{"formula": "Hf0.5Ti0.5CuSn", "sg": "#186", "case": "randomly substituted solid solution", "xc": "DFT (r2SCAN)", "ΔHf [eV atom⁻¹]": -0.26}